Simulation summary

gaseous AlEt2, name: diethylaluminium by binary-encounter-Bethe (BEB) theory on Hartree-Fock orbitals with an ωB97M-V threshold (remark: not checked against measurements) → total ionization cross section at an incident electron energy of 8 eV 0.359 Å², total ionization cross section at an incident electron energy of 10 eV 0.893 Å², total ionization cross section at an incident electron energy of 12 eV 1.57 Å², total ionization cross section at an incident electron energy of 15 eV 3.12 Å², total ionization cross section at an incident electron energy of 20 eV 6.58 Å², total ionization cross section at an incident electron energy of 30 eV 11.2 Å²
gaseous SnH2(py), name: dihydrido(pyridine)tin by binary-encounter-Bethe (BEB) theory on Hartree-Fock orbitals with an ωB97M-V threshold (remark: not checked against measurements) → total ionization cross section at an incident electron energy of 8 eV 0.308 Å², total ionization cross section at an incident electron energy of 10 eV 1.29 Å², total ionization cross section at an incident electron energy of 12 eV 2.71 Å², total ionization cross section at an incident electron energy of 15 eV 4.91 Å², total ionization cross section at an incident electron energy of 20 eV 8.37 Å², total ionization cross section at an incident electron energy of 30 eV 13.2 Å²
gaseous In(OH2), name: aquaindium by binary-encounter-Bethe (BEB) theory on Hartree-Fock orbitals with an ωB97M-V threshold (remark: not checked against measurements) → total ionization cross section at an incident electron energy of 8 eV 1.81 Å², total ionization cross section at an incident electron energy of 10 eV 2.76 Å², total ionization cross section at an incident electron energy of 12 eV 3.68 Å², total ionization cross section at an incident electron energy of 15 eV 4.70 Å², total ionization cross section at an incident electron energy of 20 eV 5.88 Å², total ionization cross section at an incident electron energy of 30 eV 7.18 Å²
gaseous TaCl3(OH), name: trichloro(hydroxo)tantalum by binary-encounter-Bethe (BEB) theory on Hartree-Fock orbitals with an ωB97M-V threshold (remark: not checked against measurements; Hartree-Fock's electronic state may differ from DFT's) → total ionization cross section at an incident electron energy of 8 eV 0.0429 Å², total ionization cross section at an incident electron energy of 10 eV 0.261 Å², total ionization cross section at an incident electron energy of 12 eV 0.457 Å², total ionization cross section at an incident electron energy of 15 eV 1.63 Å², total ionization cross section at an incident electron energy of 20 eV 5.20 Å², total ionization cross section at an incident electron energy of 30 eV 9.93 Å²
gaseous Ti(OEt)3, name: triethoxotitanium by binary-encounter-Bethe (BEB) theory on Hartree-Fock orbitals with an ωB97M-V threshold (remark: not checked against measurements; Hartree-Fock's electronic state may differ from DFT's) → total ionization cross section at an incident electron energy of 8 eV 0.0807 Å², total ionization cross section at an incident electron energy of 10 eV 0.232 Å², total ionization cross section at an incident electron energy of 12 eV 0.506 Å², total ionization cross section at an incident electron energy of 15 eV 2.23 Å², total ionization cross section at an incident electron energy of 20 eV 6.96 Å², total ionization cross section at an incident electron energy of 30 eV 14.6 Å²
gaseous MoCl3(NMe2), name: trichloro(dimethylamido)molybdenum by binary-encounter-Bethe (BEB) theory on Hartree-Fock orbitals with an ωB97M-V threshold (remark: not checked against measurements; Hartree-Fock's electronic state may differ from DFT's) → total ionization cross section at an incident electron energy of 8 eV 0.00376 Å², total ionization cross section at an incident electron energy of 10 eV 0.192 Å², total ionization cross section at an incident electron energy of 12 eV 0.475 Å², total ionization cross section at an incident electron energy of 15 eV 2.29 Å², total ionization cross section at an incident electron energy of 20 eV 6.89 Å², total ionization cross section at an incident electron energy of 30 eV 13.5 Å²
gaseous Zn(MeCp), name: (methylcyclopentadienyl)zinc by binary-encounter-Bethe (BEB) theory on Hartree-Fock orbitals with an ωB97M-V threshold (remark: not checked against measurements) → total ionization cross section at an incident electron energy of 8 eV 0.0573 Å², total ionization cross section at an incident electron energy of 10 eV 1.04 Å², total ionization cross section at an incident electron energy of 12 eV 2.15 Å², total ionization cross section at an incident electron energy of 15 eV 3.67 Å², total ionization cross section at an incident electron energy of 20 eV 6.88 Å², total ionization cross section at an incident electron energy of 30 eV 11.6 Å²
gaseous Ir(Me-amd)(CO), name: carbonyl(N,N'-dimethylacetamidinato)iridium by binary-encounter-Bethe (BEB) theory on Hartree-Fock orbitals with an ωB97M-V threshold (remark: not checked against measurements; Hartree-Fock's electronic state may differ from DFT's) → total ionization cross section at an incident electron energy of 8 eV 0.225 Å², total ionization cross section at an incident electron energy of 10 eV 1.05 Å², total ionization cross section at an incident electron energy of 12 eV 2.24 Å², total ionization cross section at an incident electron energy of 15 eV 4.34 Å², total ionization cross section at an incident electron energy of 20 eV 8.73 Å², total ionization cross section at an incident electron energy of 30 eV 15.7 Å²
gaseous SnH2Ph, name: dihydrido(phenyl)tin by binary-encounter-Bethe (BEB) theory on Hartree-Fock orbitals with an ωB97M-V threshold (remark: not checked against measurements) → total ionization cross section at an incident electron energy of 8 eV 0.0954 Å², total ionization cross section at an incident electron energy of 10 eV 0.568 Å², total ionization cross section at an incident electron energy of 12 eV 1.61 Å², total ionization cross section at an incident electron energy of 15 eV 3.71 Å², total ionization cross section at an incident electron energy of 20 eV 7.44 Å², total ionization cross section at an incident electron energy of 30 eV 12.7 Å²
gaseous Ru(dmae)2, name: bis(2-dimethylaminoethoxo)ruthenium by binary-encounter-Bethe (BEB) theory on Hartree-Fock orbitals with an ωB97M-V threshold (remark: not checked against measurements; Hartree-Fock's electronic state may differ from DFT's; a ground state's spin is unsure) → total ionization cross section at an incident electron energy of 8 eV 0.425 Å², total ionization cross section at an incident electron energy of 10 eV 0.950 Å², total ionization cross section at an incident electron energy of 12 eV 2.15 Å², total ionization cross section at an incident electron energy of 15 eV 4.83 Å², total ionization cross section at an incident electron energy of 20 eV 11.5 Å², total ionization cross section at an incident electron energy of 30 eV 22.2 Å²
gaseous MoEtCl, name: chloro(ethyl)molybdenum by binary-encounter-Bethe (BEB) theory on Hartree-Fock orbitals with an ωB97M-V threshold (remark: not checked against measurements; Hartree-Fock's electronic state may differ from DFT's) → total ionization cross section at an incident electron energy of 8 eV 0.0258 Å², total ionization cross section at an incident electron energy of 10 eV 0.287 Å², total ionization cross section at an incident electron energy of 12 eV 0.995 Å², total ionization cross section at an incident electron energy of 15 eV 2.84 Å², total ionization cross section at an incident electron energy of 20 eV 6.04 Å², total ionization cross section at an incident electron energy of 30 eV 10.3 Å²
gaseous TiCpF2, name: (cyclopentadienyl)difluorotitanium by binary-encounter-Bethe (BEB) theory on Hartree-Fock orbitals with an ωB97M-V threshold (remark: not checked against measurements; Hartree-Fock's electronic state may differ from DFT's) → total ionization cross section at an incident electron energy of 8 eV 0.00464 Å², total ionization cross section at an incident electron energy of 10 eV 0.455 Å², total ionization cross section at an incident electron energy of 12 eV 1.14 Å², total ionization cross section at an incident electron energy of 15 eV 2.08 Å², total ionization cross section at an incident electron energy of 20 eV 4.69 Å², total ionization cross section at an incident electron energy of 30 eV 9.30 Å²